formula; system; method; highest Hirshfeld spin population on one carbonyl ligand; Hirshfeld spin population on the ammine ligand
gaseous W(CO)2(NH3); name: amminedicarbonyltungsten; ωB97X-D3(BJ); 0.15; 0.04